VCo2Ni (R-3m), (0001) surface by r2SCAN meta-GGA (remark: on the VNi3 side of (0001), S nearest to V, H to Ni) => H₂S dissociation barrier relative to the adsorbed molecule at the r2SCAN level 0.11 eV, r2SCAN TS energy for H₂S dissociation relative to the gas-phase molecule and clean surface -0.514 eV
Pt₅Ni₇(131̄) surface (P2, monoclinic) by r2SCAN meta-GGA (remark: on the second side of (13−1), nearest to Pt) => H₂S dissociation barrier relative to the adsorbed molecule at the r2SCAN level 0.08 eV, r2SCAN TS energy for H₂S dissociation relative to the gas-phase molecule and clean surface -0.639 eV
Pd₄BaP₂(010) surface (Cmmm, orthorhombic) by r2SCAN meta-GGA (remark: on (010), S next to Ba, H to Ba and Pd) => H₂S dissociation barrier relative to the adsorbed molecule at the r2SCAN level 0.23 eV, r2SCAN TS energy for H₂S dissociation relative to the gas-phase molecule and clean surface -0.381 eV
Pd₅CaGe₂(100) surface (I4/mmm, tetragonal) by r2SCAN meta-GGA (remark: on (100), S next to Ca, H to Pd) => H₂S dissociation barrier relative to the adsorbed molecule at the r2SCAN level 0.09 eV, r2SCAN TS energy for H₂S dissociation relative to the gas-phase molecule and clean surface -0.573 eV
Ga₃PtY₂(201̄) surface (Cm, monoclinic) by r2SCAN meta-GGA (remark: on the first side of (20−1), S next to Y, H to Pt and Y) => H₂S dissociation barrier relative to the adsorbed molecule at the r2SCAN level 0.24 eV, r2SCAN TS energy for H₂S dissociation relative to the gas-phase molecule and clean surface -0.582 eV
half-Heusler YPdBi (F-43m), (100) surface by r2SCAN meta-GGA (remark: on (100), S next to Pd and Y, H to Pd) => H₂S dissociation barrier relative to the adsorbed molecule at the r2SCAN level 0.09 eV, final-state energy for H₂S dissociation onto adjacent sites (r2SCAN) -1.10 eV
Ni₃Mg₂Si Laves phase(011̄2) surface by r2SCAN meta-GGA (remark: on (01−12), S nearest to Ni, H to Mg) => H₂S dissociation barrier relative to the adsorbed molecule at the r2SCAN level 0.21 eV
Ni₄Sc₃Si₄(121) surface (Immm, orthorhombic) by r2SCAN meta-GGA (remark: on (121), S next to Sc, H to Ni and Sc) => H₂S dissociation barrier relative to the adsorbed molecule at the r2SCAN level 0.12 eV, r2SCAN TS energy for H₂S dissociation relative to the gas-phase molecule and clean surface -0.661 eV
Cu₃Pt₄Si(114) surface (I4/mmm, tetragonal) by r2SCAN meta-GGA (remark: on (114), next to Pt) => H₂S dissociation barrier relative to the adsorbed molecule at the r2SCAN level 0.09 eV, r2SCAN TS energy for H₂S dissociation relative to the gas-phase molecule and clean surface -0.7 eV
In₅PdPr(112) surface (P4/mmm, tetragonal) by r2SCAN meta-GGA (remark: on (112), S next to Pr, H to In and Pr) => H₂S dissociation barrier relative to the adsorbed molecule at the r2SCAN level 0.43 eV, r2SCAN TS energy for H₂S dissociation relative to the gas-phase molecule and clean surface -0.163 eV
padmaite (PdBiSe), (100)-oriented surface by r2SCAN meta-GGA (remark: on (100), S next to Pd, H to Se) => H₂S dissociation barrier relative to the adsorbed molecule at the r2SCAN level 0.54 eV, r2SCAN H₂S(g) dissociative chemisorption barrier 0.20 eV, final-state energy for H₂S dissociation onto adjacent sites (r2SCAN) 0.06 eV, r2SCAN TS energy for H₂S dissociation relative to the gas-phase molecule and clean surface 0.197 eV
ZnAu₃Pd₄(110) surface (P4/mmm, tetragonal) by r2SCAN meta-GGA (remark: on the Pd2AuZn side of (110), next to Pd) => H₂S dissociation barrier relative to the adsorbed molecule at the r2SCAN level 0.23 eV, r2SCAN TS energy for H₂S dissociation relative to the gas-phase molecule and clean surface -0.607 eV, final-state energy for H₂S dissociation onto adjacent sites (r2SCAN) -1.45 eV